{"formula": "Mg₃Ni₅O₈", "sg": "R-3m, no. 166", "xc": "r²SCAN+U and HSE06", "highest polar LO phonon frequency [1/cm]": 647}
{"formula": "cubic perovskite caesium tin bromide", "xc": "r²SCAN and r²SCAN+rVV10", "highest polar LO phonon frequency [1/cm]": 162}
{"formula": "HfSnTe₄", "sg": "Cmc2₁, no. 36", "xc": "r²SCAN and r²SCAN+rVV10", "highest polar LO phonon frequency [1/cm]": 207}
{"formula": "CaTiSi₂O₇", "sg": "C2, no. 5", "xc": "r2SCAN meta-GGA", "highest polar LO phonon frequency [1/cm]": 1106}
{"formula": "orthorhombic perovskite barium hafnium sulfide", "xc": "r2SCAN meta-GGA", "highest polar LO phonon frequency [1/cm]": 384}
{"formula": "ordered Mg₀.₅Zn₀.₅O", "sg": "P3m1, no. 156", "xc": "r2SCAN meta-GGA", "highest polar LO phonon frequency [1/cm]": 666}
{"formula": "BaAl2O4", "sg": "P6322", "xc": "r2SCAN meta-GGA", "highest polar LO phonon frequency [1/cm]": 980}
{"formula": "Ba4Ga2O7", "sg": "P21/c", "xc": "r2SCAN meta-GGA", "highest polar LO phonon frequency [1/cm]": 697}
{"formula": "germanium(IV) oxide", "sg": "Ima2, no. 46", "xc": "r2SCAN meta-GGA", "highest polar LO phonon frequency [1/cm]": 1014}
{"formula": "La₂FeAlO₆", "sg": "R-3, no. 148", "xc": "r²SCAN+U and HSE06", "highest polar LO phonon frequency [1/cm]": 706}
{"formula": "ZnMnIrO₆", "sg": "P-31c, no. 163", "xc": "r²SCAN+U and HSE06", "highest polar LO phonon frequency [1/cm]": 706}
{"formula": "Sr2FeO3Cl", "sg": "P4/nmm", "xc": "r²SCAN+U and HSE06", "highest polar LO phonon frequency [1/cm]": 687}
{"formula": "Fe₂InSnO₆", "sg": "P1, no. 1", "xc": "r²SCAN+U and HSE06", "highest polar LO phonon frequency [1/cm]": 670}
{"formula": "AgCuCdSiS₄", "sg": "I-4, no. 82", "xc": "r2SCAN meta-GGA", "highest polar LO phonon frequency [1/cm]": 523}
{"formula": "MnAlW₂O₈", "sg": "Pc, no. 7", "xc": "r²SCAN+U and HSE06", "highest polar LO phonon frequency [1/cm]": 878}
{"formula": "CuMoO4", "sg": "Cmcm", "xc": "r²SCAN and HSE06", "highest polar LO phonon frequency [1/cm]": 999}